Q: What does DFT-r2SCAN give for K4CuIn5Se10 (potassium copper indium selenide) [Cc, no. 9]?
A: The magnetic moment per atom is 0.00 μ_B/atom.

Task: estimate the DFT-r2SCAN result for Ba3V2Se8 (barium vanadium selenide) [I-43d, no. 220].
Answer: magnetic moment per atom 0.00 μ_B/atom

Task: estimate the r2SCAN+rVV10 result for ScMgRuB6 (scandium magnesium ruthenium boride) [Pbam, no. 55].
Answer: magnetic moment per atom 0.00 μ_B/atom

Task: estimate the r2SCAN+U result for Mg2TaVO6 (magnesium tantalum vanadium oxide) [R3, no. 146].
Answer: magnetic moment per atom 0.00 μ_B/atom

Q: What does DFT-r2SCAN give for Ti3Ge (titanium germanide) [Cmcm, no. 63] (remark: the magnetic order is undecided)?
A: The magnetic moment per atom is 0.00 μ_B/atom.

Task: estimate the DFT-r2SCAN result for Bi2O2Te (bismuth oxytelluride) [P-3m1, no. 164].
Answer: magnetic moment per atom 0.00 μ_B/atom

Q: What does DFT-r2SCAN give for Sn2SbTe2 [R3m]?
A: The magnetic moment per atom is 0.00 μ_B/atom.

Q: What does DFT-r2SCAN give for Nb2RuS6 (niobium ruthenium sulfide) [Cm, no. 8]?
A: The magnetic moment per atom is 0.00 μ_B/atom.

Task: estimate the DFT-r2SCAN result for NdSb5O12 [R-3m, no. 166] (remark: 4f moments left out).
Answer: magnetic moment per atom 0.00 μ_B/atom

Q: What does DFT-HSE06 give for CsRbAl6Ge2Sb4 [Pm]?
A: The magnetic moment per atom is 0.00 μ_B/atom.

Q: What does r2SCAN+rVV10 give for MgRb2I2Cl2 [I4/mmm, no. 139]?
A: The magnetic moment per atom is 0.00 μ_B/atom.

Q: What does DFT-r2SCAN give for Y2IrAlH12 (yttrium iridium aluminum hydride) [I-42d, no. 122]?
A: The magnetic moment per atom is 0.00 μ_B/atom.

Q: What does r2SCAN+rVV10 give for Pb4SnSe5 [I4/m]?
A: The magnetic moment per atom is 0.00 μ_B/atom.

Q: What does r2SCAN+rVV10 give for CsGaCl3 [Fm-3m]?
A: The magnetic moment per atom is 0.00 μ_B/atom.

Q: What does DFT-r2SCAN give for Ta2IrC (tantalum iridium carbide) [R-3m, no. 166]?
A: The magnetic moment per atom is 0.00 μ_B/atom.

Q: What does optB86b-vdW give for As3Te2 [R-3m]?
A: The magnetic moment per atom is 0.00 μ_B/atom.

Task: estimate the DFT-r2SCAN result for CrBaTeO6 [C2, no. 5].
Answer: magnetic moment per atom 0.00 μ_B/atom

Q: What does DFT-r2SCAN give for W2ReC3 (tungsten rhenium carbide) [P-62c, no. 190]?
A: The magnetic moment per atom is 0.00 μ_B/atom.

Task: estimate the DFT-HSE06 result for SrCd3O4 [P2/c].
Answer: magnetic moment per atom 0.00 μ_B/atom

Task: estimate the DFT-r2SCAN result for RbSbSiO5 [Pna2_1, no. 33].
Answer: magnetic moment per atom 0.00 μ_B/atom

Q: What does DFT (LDA) give for ordered SnSb0.5As1.5 [Immm, no. 71]?
A: The magnetic moment per atom is 0.00 μ_B/atom.

Q: What does r2SCAN+rVV10 give for Ca2YN2 (calcium yttrium nitride) [R-3m, no. 166]?
A: The magnetic moment per atom is 0.00 μ_B/atom.

Task: estimate the r2SCAN+U result for TaV2O6 (tantalum vanadium oxide) [P4_2/mnm, no. 136].
Answer: magnetic moment per atom 0.33 μ_B/atom

Task: estimate the DFT-r2SCAN result for GaN (gallium nitride) [Fm-3c, no. 226].
Answer: magnetic moment per atom 0.00 μ_B/atom